With r2SCAN, Reuss's bound at 300 K, we obtain for hexagonal NTa2 (space group P-31m) a r2SCAN-calculated K_Reuss at 300 K of 293.6 GPa. When NTa2 (phase not stated) is measured, the bulk modulus is 360 GPa. With r2SCAN, Reuss's bound at 300 K, we obtain for Au2RhIn (space group P4/mmm) a r2SCAN-calculated K_Reuss at 300 K of 150.3 GPa. Calculations on alpha-AlNaO2 with r2SCAN, Reuss's bound at 300 K yield a r2SCAN-calculated K_Reuss at 300 K of 139.3 GPa. Calculations on LaOsSi2 (space group P21/m) with r2SCAN, Reuss's bound at 300 K yield a r2SCAN-calculated K_Reuss at 300 K of 125.2 GPa.